First-principles data

Within PBEsol, Si: the Si(001) surface with 3 Ge and 1 Si added, structure 9b79dc is found to have an energy relative to the starting structure of -0.22 eV.